Calculated properties

Calculations on the gas-phase dissociative ionization e⁻ + Mg(vinyl)Cl → MgCl⁺ + C2H3 + 2 e⁻ with PBE0-D3(BJ)//ωB97X-D3(BJ) (remark: not checked against measurements) yield a reaction threshold energy from thermochemistry at 0 K of 10.69 eV. With r²SCAN on HSE06 geometries, we obtain for antisite nitrogen on the gallium sublattice (NGa) in wurtzite GaN [P6_3mc] (charge +1, spin 1/2, about C3v symmetry, nucleus: Ga with 4 N at 1.87 to 1.96 Å, 3.51 Å from the atom with the most spin, mean of 3 alike) a ⁶⁹Ga quadrupole coupling constant of -19.8 MHz and an atomic spin population (Voronoi partitioning) of 0.001 electrons. With ωB97M-V/SMD//B3LYP-D4, we obtain for the oxidation of the Ge–Ge bond in the germanium cluster model Ge(GeH3)3–GeH3 by HO2⁻ in aqueous solution (reactants plus 3 explicit H2O, etchant conc. 1 M, multistep oxidative route) (remark: this method missed its lab check; the change with temperature is unreliable; ωB97M-V's barriers for Ge and SiGe are far above those from measured etch rates) a free energy of activation ΔG_act (80 °C, max. rise from reactants or any prior minimum) of 121.5 kJ/mol and a per-bond log10 TST rate (rate in s⁻¹) for 1 M etchant at T = 80 °C of -5.1. With ωB97M(2)//PBE0-D3(BJ), we obtain for the gas-phase reaction PbEt3 → PbEt2 + Et a bond dissociation energy at 298 K (as an enthalpy) of 92.4 kJ/mol. With r²SCAN with HSE06 band edges, we obtain for zirconium at the calcium position (ZrCa) in fluorite CaF2 (remark: such peaks were too low in GaN) an emission peak energy for radiative hole capture in charge state +1 of 4.62 eV. Calculations on phosphorus at the oxygen position (PO) in β-Ga2O3 (threefold-coordinated O site with two tetrahedral Ga neighbors, +1 charge state, P displaced off-site, free-carrier scattering neglected, defect concentration 1×10²⁰ cm⁻³, directionally averaged) with HSE06 (partly with r²SCAN force constants) + T-matrix and Boltzmann transport (remark: the same calculation in r2SCAN missed its lab check on dopants that give free carriers; the defect's scattering is probably a little low) yield a lattice thermal conductivity κL at 300 K for a boundary mean free path of 20 nm of 4.73 W/m-K, a lattice thermal conductivity κL at 300 K for a boundary mean free path of 100 nm of 7.20 W/m-K and a lattice thermal conductivity κL at 300 K for a boundary mean free path of 1000 nm of 10.8 W/m-K. With LC-ωPBE-D3(BJ)/SMD//B3LYP-D4, we obtain for the cleavage of the Ge–H bond in the germanium cluster model GeH(GeH3)2–H by HF in aqueous solution (3 additional explicit water molecules, 1 M etchant, direct pathway without adduct formation) (remark: this method missed its lab check; ωB97M-V's barriers for Ge and SiGe are far above those from measured etch rates) a free energy of activation ΔG_act (25 °C, max. rise from reactants or any prior minimum) of 147.9 kJ/mol and a per-bond log10 TST rate (rate in s⁻¹) for 1 M etchant at T = 25 °C of -13.1. Calculations on a Si dangling bond (backed by one Ge, one O and one Si) with added SH near the interface of HfO2/SiO2 on Si0.75Ge0.25(001) strained to Si (0.6 Å below interface 1 on the Si0.75Ge0.25 side, top SiO2/Si0.75Ge0.25(001) interface) with DFT (r2SCAN) (remark: one site in one model; the site was built around H, so may be tight; a lower structure may be missing; not checked against measurements) yield an E_bind (>0 = bound) relative to free SH•, charge 0 before and after of 2.88 eV, a binding energy (positive if bound) relative to a free SH radical (Fermi level at the VBM of Si0.75Ge0.25) of 2.88 eV, a binding energy (positive if bound) relative to a free SH radical (Fermi level at mid-gap of Si0.75Ge0.25) of 2.88 eV and a binding energy (positive if bound) relative to a free SH radical (Fermi level at the CBM of Si0.75Ge0.25) of 2.88 eV. With HSE06 on r²SCAN geometries, we obtain for an interstitial Cs impurity in hydrogenated silicon nitride dielectric (amorphous SiN:H, [H] = 20 at.%) (q = +1, mean over supercells) (remark: not checked against measurements; the glass is a bond-switching model; the guest binds to a flaw of the glass in some cells) an Em for migration 10 Å away from the lowest-energy site of 4.91 eV. With RPBE, we obtain for Co segregated at the Σ9 (221)[1-10] symmetric tilt grain boundary in fcc Rh (area per solute atom of 0.87 nm²) (remark: the same calculation in r2SCAN missed its lab check) a segregation energy at the preferred site with respect to the substitutional position in bulk Rh (negative = exothermic) of -0.11 eV. Calculations on the reaction AlH(Cp)* → AlH* + (Cp)* on Al/Ir-terminated IrAl(110) with RPBE//rev-vdW-DF2 (remark: this method puts whole depositions too far uphill) yield a ΔE of reaction with adsorbates at infinite separation of 0.05 eV. With DFT (r2SCAN), we obtain for an O atom (bonded to 5 Zn; 3.59 Å from the defect) at interstitial H (charge +1; as a hydroxyl; nearest metals Zn at 2.4 Å, Zn at 2.6 Å, Zn at 2.6 Å, Zn at 2.6 Å and Zn at 2.7 Å) in amorphous In-Zn oxide (In:Zn = 1:2) (remark: not checked against measurements; a learned potential made the glass; the structure isn't a minimum in HSE06; without the cell's charged background, about 0.2 eV higher per unit of positive charge; with the core hole its sign may differ) an initial-state O 1s core-level shift (CLS) from the mean O binding energy in the defect-free film of -0.15 eV and a ΔEB(O 1s, initial state) with respect to the same site in the defect-free cell of -0.05 eV. With ωB97M-V/C-PCM//B3LYP-D4, we obtain for the aqueous cleavage of the P-O bond of [P(O)(OH)2-OP(O)2(OH)]⁻ by water (3 further explicit waters, in pure water, an alternative to the lowest path found, dissociative path) (remark: this method missed its lab check; rough, as a constrained structure stands in for a saddle) a free energy of activation ΔG_act (25 °C, max. rise from reactants or any prior minimum) of 126.0 kJ/mol. Calculations on the isolated neutral B–In diatomic system (state: lowest found, energy reference: free atoms) with scalar-relativistic LDA (remark: not checked against measurements) yield an interaction potential at an internuclear distance of 1.5 Å of 3.214 eV, an interaction potential at an internuclear distance of 1.6 Å of 1.021 eV, an interaction potential at an internuclear distance of 1.8 Å of -1.393 eV and an interaction potential at an internuclear distance of 2 Å of -2.290 eV. Calculations on AlHF2 on W(110) with r²SCAN+rVV10//rev-vdW-DF2 (remark: the same calculation in rev-vdW-DF2 missed its lab check) yield an adsorption energy ΔE_ads (exothermic negative) of -2.92 eV and an E_form (ref. Al(s), HF(g), H2(g)) of -5.09 eV. With harmonic transition-state theory on r²SCAN+rVV10//rev-vdW-DF2, we obtain for the Langmuir–Hinshelwood step Al(CH3)2* + MoBr4* → Al(CH3)2Br* + MoBr3* on Mo(110) (remark: the same calculation in rev-vdW-DF2 missed its lab check on barriers; only an estimate, as no saddle converged; a reactant or product has no intact minimum) a log10 of the forward rate constant in s⁻¹ at 200 °C, per site at unit coverages of 3.4, a log10 of the forward rate constant in s⁻¹ at 300 °C, per site at unit coverages of 4.8 and a log10 of the forward rate constant in s⁻¹ at 400 °C, per site at unit coverages of 5.9. Calculations on a free-standing (100) slab of polar orthorhombic (Pca21) HfO2 with 4 cation layers (polar axis along c, in-plane lattice parameters relaxed, areas refer to the as-cut cell, clean surfaces) with HSE06 on r²SCAN+rVV10 geometries (remark: not checked against measurements; the film left that phase as it relaxed, and what it became depends on the search; the k-mesh can miss a band edge) yield a VBM depth below the mean vacuum level of the two faces of 9.34 eV, a χ (mean of both faces) of 3.38 eV and a calculated bandgap (counting any surface states) of 5.96 eV. With DD-RSH-CAM, we obtain for Co on B's site in BN [F-43m] (remark: less sure for a partly filled d or f shell; a charge may not be stable; this method missed its lab check) a (2+/+) thermodynamic transition level above the valence band edge of 0.07 eV and a (2+/+) thermodynamic transition level below the conduction band edge of 6.47 eV. With rev-vdW-DF2, we obtain for an ordered monolayer of the alkene C8H8 (Si-H* + R-CH=CH2 → Si-CH2CH2R*, R = phenyl) on H-passivated Si(111) surface with one H per top-layer Si (3.91 molecules/nm², 2 per cell) (remark: not checked against measurements) a reaction energy per molecule relative to the uncoated surface and gas-phase molecules (negative = favorable) of -1.68 eV and an energy change per unit area on reaction of the gas with the uncoated surface (negative if energy is released) of -6.6 eV/nm². Calculations on a Zn atom (bonded to 4 O; 3.40 Å from the defect) at an O vacancy (charge 0; the missing O was bonded to 2 Ga and 1 Zn; nearest metals Ga at 1.6 Å, Ga at 1.6 Å, Zn at 2.9 Å, Zn at 3.4 Å and Zn at 3.4 Å) in a-Ga-Zn-O (cation ratio Ga:Zn = 1:2) with LAK on r²SCAN geometries (remark: such values missed their lab check; a learned potential made the glass; includes a lasting rearrangement of the glass) yield a zinc-67 quadrupolar coupling C_Q of -40.1 MHz. With r²SCAN+rVV10, we obtain for one Ne atom in amorphous SiOCN with 11% H (modelled as Si40O40N18C10H14) (at one cell's lowest site, centred 2.57 Å from the nearest atom of the undisturbed glass, closest contact Ne to H 2.57 Å) (remark: not checked against measurements; the glass is a bond-switching model) an incorporation energy E_inc (free-gas reference, negative means bound) of -0.15 eV and a zero-point energy (ZPE) contribution to the energy of solution of 0.01 eV. Calculations on the initial uptake of MoCl5 after the inhibitor trimethoxy(propyl)silane (100 Pa; a full layer wherever it stays) on pair of bare Pt(111) and, as its reference, amorphous SiO2 with 4.1 OH/nm² (precursor pressure at the surface 10 Pa) with transition-state theory on r²SCAN+rVV10 (no better than guessing on published processes) (remark: this method missed its lab check on sticking probabilities; first steps on ideal surfaces, not a film's selectivity; one patch of a glass that a learned potential made; the slab has a lower form; this approach missed its lab check on selectivity; uptake on Pt(111) is rough; uptake on SiO2 may be too low) yield a decadic logarithm of the uptake rate ratio r(Pt(111))/r(SiO2) at 250 °C of 1.0 and a decadic logarithm of the uptake rate ratio r(Pt(111))/r(SiO2) at 550 °C of 2.2. Calculations on SiH3OH adsorbed on Si-terminated tetragonal WSi2(112) with r²SCAN+rVV10//rev-vdW-DF2 (remark: the same calculation in rev-vdW-DF2 missed its lab check on binding energies) yield a Gibbs free energy change on adsorption (harmonic) at 200 °C and 10 Pa of 0.50 eV, a Gibbs free energy change on adsorption (harmonic) at 300 °C and 10 Pa of 0.74 eV and a Gibbs free energy change on adsorption (harmonic) at 400 °C and 10 Pa of 0.97 eV. With r²SCAN+rVV10, we obtain for a 5-layer stack of WS2 in AbA BcB AbA BcB CbC stacking (stacking written from the bottom layer up, anion sites capitalized) (remark: not checked against measurements) a mean on-site electrostatic potential of layer 2 with respect to that of layer 1 (layers labeled from the bottom) of -46.1 mV, a transferred electron density Δn from layer 1 (lower) to layer 2 (upper) of 1.66 ×10¹² cm⁻², a mean on-site electrostatic potential of layer 3 with respect to that of layer 2 (layers labeled from the bottom) of 54.7 mV, a transferred electron density Δn from layer 2 (lower) to layer 3 (upper) of -1.73 ×10¹² cm⁻², a mean on-site electrostatic potential of layer 4 with respect to that of layer 3 (layers labeled from the bottom) of -55.4 mV and a transferred electron density Δn from layer 3 (lower) to layer 4 (upper) of 1.72 ×10¹² cm⁻². With HSE06-D3(BJ)//r²SCAN+rVV10 with a ωB97M-V cluster correction, we obtain for the reaction O-MoCl4* + BH3 → O-MoHCl3* + BH2Cl (ligand swap with a co-reactant; following O-H* + MoCl5 → O-MoCl4* + HCl; the grafted Mo is bonded to one O of the surface) on SiO2(101) surface (α-cristobalite) bearing 4.9 OH/nm² as single silanols (in-plane supercell area 1.63 nm²) (remark: not checked against measurements) a ΔE_ads before reaction (negative if bound) of -0.90 eV, an energy of reaction between isolated reactants and isolated products of -0.25 eV, a reaction energy excluding product desorption (separated reactants to adsorbed products) of -0.97 eV and a desorption energy of the gaseous product of 0.72 eV. Calculations on an O atom (bonded to 2 Ga and 1 Zn; 3.29 Å from the defect) at an O vacancy holding one H (charge -1; as H on metal; the missing O was bonded to 1 Ga and 2 Zn; nearest metals Zn at 1.9 Å, Ga at 2.0 Å, Zn at 2.1 Å, Ga at 2.6 Å and Zn at 2.9 Å) in InGaZnO4 in the amorphous state with HSE06 on r²SCAN geometries (remark: such values missed their lab check; a learned potential made the glass; metals trap two of the electrons, and in HSE06 such forms are almost never as stable as charge +1; includes a lasting rearrangement of the glass) yield a ¹⁷O quadrupolar coupling constant C_Q of 5.15 MHz. Calculations on palladium interstitial in amorphous Ti42C17N41 (atom relaxed after insertion at the largest voids, unweighted mean over sites) with DFT (r2SCAN) (remark: not checked against measurements; a learned potential made the glass; the glass settled further at some sites) yield a formation energy in the Pd-rich limit (bulk Pd reference) of 0.40 eV. With r²SCAN-D4/SMD//B3LYP-D4, we obtain for Si-Ge bond breaking by HF2⁻(aq) in SiGe modeled as a SiH2(OH)-Ge(SiH3)3 cluster (3 extra explicit H2O, [etchant] = 1 M, associative pathway) (remark: this method missed its lab check; no saddle was found, so a constrained structure stands in for it) a ΔG_TS1 relative to the sum of the isolated reactants (Si–F bond making, T = 25 °C) of 64.9 kJ/mol. Calculations on the reaction Ni(EtCp)2* + H* → Ni(EtCp)* + EtCpH* on Si-terminated NiSi2(111) (EtCpH: 1-ethylcyclopentadiene) with optB88-vdW//rev-vdW-DF2 (remark: this method puts whole depositions too far uphill) yield a ΔE of reaction with adsorbates at infinite separation of -2.00 eV. Calculations on the reaction O-H* + MoCl5 → O-MoCl4* + HCl at a full inhibitor layer of (dimethylamino)trimethylsilane (bound by SiMe3(NMe2) + H* → SiC3H9* + C2H7N; 3.0 per nm²) on hydroxylated monoclinic ZrO2(-111), with 4.5 bridging OH per nm² (1.33 nm² cell) with HSE06-D3(BJ)//r²SCAN+rVV10 (remark: not checked against measurements; a surface atom is drawn up, over an unknown barrier; other bonds change too) yield a ΔE, separated reactants → separated products of -0.63 eV. Calculations on randomly placed Ni vacancies in NiSi [Pnma] (3.1 per 100 lattice sites, or 6% of the Ni sites) with LDA on PBEsol geometries yield a Fermi-level DOS per atom of 0.27 states/(eV atom). Calculations on the reaction 4 TaSi2(s) + Ta((CH3)3CN)(N(CH3)2)3(g) → Si3N4(s) + 5 SiC(s) + 5 TaC(s) + 27/2 H2(g) with r²SCAN+rVV10//rev-vdW-DF2 (remark: this method missed its lab check, putting depositions too far uphill) yield an electronic contribution to the reaction energy of -7.19 eV, a Gibbs reaction energy at 200 °C, all gases at 1 bar each of -16.43 eV, a Gibbs reaction energy at 300 °C, all gases at 1 bar each of -17.74 eV and a Gibbs reaction energy at 400 °C, all gases at 1 bar each of -19.07 eV.